{"compound": "bismuth ruthenium oxide (BiRuO3)", "space_group": "R3c", "system": "(11-20) surface plane, 11.6 Å thick layer", "method": "RPBE", "remark": "doubtful: it includes the strain energy of another functional's geometry", "surface formation energy [J m-2]": 0.77}
{"compound": "t-ZrO2(100) slab", "system": "5.4 Å thick layer", "method": "DFT (PBEsol)", "ionization potential (IP) [eV]": 4.76}
{"compound": "MgZnO2", "space_group": "P3m1", "system": "(11-20) surface, 9.9 Å film", "method": "DFT (PBE)", "ionization potential (IP) [eV]": 5.77}
{"compound": "MoSSe", "space_group": "P-6m2", "system": "P-for-S substitution, doped with 25% phosphorus", "method": "r²SCAN+D3(BJ)", "unit cell dimension a [Å]": 3.248, "c [Å]": 12.45, "lattice volume change on a per-atom basis [%]": -0.888}
{"compound": "orthorhombic TaNaO3", "space_group": "Pnma", "method": "DFT (PBE)", "computed bandgap energy [eV]": 2.62, "lab value": "band gap 4.0 eV (orthorhombic perovskite)"}
{"compound": "Hf2ZrS6", "space_group": "P-31m", "method": "PBE+D3(BJ)", "computed direct band gap [eV]": 1.523}
{"compound": "Nb2Si3C5", "space_group": "Cm", "method": "DFT (r2SCAN)", "density of states within about 0.4 eV of the Fermi energy [states/eV per atom]": 0.471}
{"compound": "β′-ZnCu(110) slab", "system": "4.2 Å thick layer", "method": "DFT (PBE)", "workfunction [eV]": 4.40}